Calculated properties

ordered In0.125Ga0.625Al0.25As (C2) (at 4.5 GPa) was studied in r2SCAN, where its calculated smallest direct gap equals 1.407 eV.